At the HSE06-D3//r2SCAN+rVV10 level, CHF$_{3}$ on the hydroxylated (-111) facet of monoclinic-phase ZrO$_{2}$ bearing 4.5 bridging OH nm⁻² (0.75 intact molecules per nm²) (remark: not checked against measurements) shows a binding energy to the surface (negative if bound) of -0.52 eV.

According to scalar-relativistic LDA, the Mg–Sb pair (neutral atoms, isolated) (head-on approach along the lowest potential curve found, at the stated c.m. energy) (remark: not checked against measurements) has a r$_{min}$(E = 1 eV) of 2.024 Å, a r$_{min}$(E = 3 eV) of 1.871 Å, a r$_{min}$(E = 10 eV) of 1.607 Å, a r$_{min}$(E = 30 eV) of 1.306 Å, a r$_{min}$(E = 100 eV) of 1.007 Å and a r$_{min}$(E = 300 eV) of 0.772 Å.

According to DFT (r2SCAN), vacancy-compensated Ba-doped ZrO$_{2}$ in the antipolar Pbca structure, 3.12% Ba on cation sites, 1.56% V_O on O sites (epitaxially strained to the (001) plane of the polar phase at -1% biaxial strain, in its own lowest-energy orientation, single Zr$_{31}$BaO$_{63}$ SQS) (remark: not checked against measurements) has an energy relative to the polar orthorhombic Pca2_1 film of -16.5 meV per formula unit.

According to r2SCAN+rVV10//rev-vdW-DF2, the reaction Ir(MeCp)(cod)* → Ir(cyclo[CCH2CH2CHCHCH2CH2CH])(MeCp)* + H* on Ir(111) precovered with 0.6 (MeCp) per nm² (1.61 nm² cell, cod: 1,5-cyclooctadiene) (remark: the same calculation in rev-vdW-DF2 missed its lab check on clean surfaces' barriers; any barrier to entering the layer is left out) has a transition-state energy relative to the gas-phase reactant of -1.12 eV.

According to PBE0-D3(BJ) on r2SCAN+rVV10 geometries, the reaction B-N + H2O → B-OH + H-N of one molecule with one B-N bond in amorphous SiBCN with 8% H (modelled as Si28B24N54C8H10) (lowest found in a search over such bonds) (remark: the same calculation in r2SCAN+rVV10 missed its lab check on reaction energies; the glass is a bond-switching model; this glass's gap and easiest reactions may be those of defects) has an E(product) − E(empty glass) − E(free molecule) of -2.34 eV.

At the transition-state theory on rev-vdW-DF2//r2SCAN+rVV10 level, the reaction C2H5O* → C2H4 + OH* at a full inhibitor layer of ethanol (bound by EtOH + OH* → C2H5O* + H2O; 3.4 per nm²) on amorphous SiO2 with 4.1 OH per nm² (1.45 nm² cell) (remark: r2SCAN+rVV10 missed its lab check on layers' densities and losses; one patch of a glass that a learned potential made; the slab has a lower form; with estimated vibrations) shows a lg(k$_{forward}$/s⁻¹) at 250 °C of -9.2.

At the r2SCAN with spin–orbit coupling level, La$_{2}$Zn$_{17}$ (R-3m, #166) (r2SCAN-optimized geometry) shows a ballistic-limit conductance per cross-sectional area, current crossing the (0001) plane of 0.349 ×10¹⁵ S/m², a ballistic-limit conductance per cross-sectional area, current crossing the (10-10) plane of 0.343 ×10¹⁵ S/m², a ballistic-limit conductance per cross-sectional area, current crossing the (11-20) plane of 0.337 ×10¹⁵ S/m² and a ballistic-limit conductance per cross-sectional area, current crossing the (10-11) plane of 0.345 ×10¹⁵ S/m².

According to RPBE + Boltzmann transport with electron-phonon scattering, L12 LuGa$_{3}$ (remark: the same calculation in r2SCAN missed its lab check on Hall coefficients for a constant mean free path) has a normal Hall coefficient at 295 K (low field, negative for n-type conduction) of -2.05 ×10⁻¹⁰ m³/C and a μ$_{Hall}$ (T = 295 K, e-ph scattering only) of 14 cm²/(V s).

At the HSE06 on r2SCAN+rVV10 geometries level, Mg-doped polar orthorhombic Hf$_{0.5}$Zr$_{0.5}$O$_{2}$ (Pca2₁) with Mg on 3.12% of cation sites and charge-compensating vacancies on 1.56% of O sites ((111) film with ε$_{xx}$ = ε$_{yy}$ = +1% in the film plane, one Zr$_{16}$Hf$_{15}$MgO$_{63}$ SQS supercell, homogeneous reversal, former spacer layers carrying the polarization afterwards and former polar layers acting as spacers) (remark: the band's highest image may be no saddle; another path to the same state is lower) shows a calculated E$_{gap}$ (at the transition state) of 5.5 eV.

At the DFT-PBEsol level, a (111) SrTiO$_{3}$/LaAlO$_{3}$ perovskite SL (sublayers of 1 and 1 cation planes, respectively, stress-free I-4 structure) (remark: not checked against measurements; its symmetry isn't settled) shows a calculated E$_{gap}$ of 3.1 eV.

At the LAK on r2SCAN geometries level, an In atom (with a share of the trapped electrons; neighbours O at 2.13, 2.25, 2.26 and 2.40 Å; nearest metal In at 2.89 Å; 1.94 Å from the defect) at an O vacancy holding one H (charge -1; as H on metal; the missing O was bonded to 3 In; nearest metals In at 1.9 Å, In at 2.0 Å, In at 2.4 Å, In at 2.7 Å and Zn at 4.0 Å) in amorphous In-Zn-O with In:Zn = 5:1 (remark: such values missed their lab check, which had only other elements; a learned potential made the glass; the structure isn't a minimum in HSE06; it may ionize in a larger cell; metals trap two of the electrons, and in HSE06 such forms are almost never as stable as charge +1) shows a ¹¹⁵In quadrupolar coupling constant C_Q of -234 MHz and an EFG tensor asymmetry of 0.73.

According to hybrid DFT (HSE06), a Cl interstitial in alpha-Ga$_{2}$O$_{3}$ (R-3c, #167) (using elemental reference phases for the atomic chemical potentials) (remark: a lower state may be missing; an unsure finite-size correction; not checked against measurements) has a formation energy at the VBM for charge state +5 of -1.56 eV.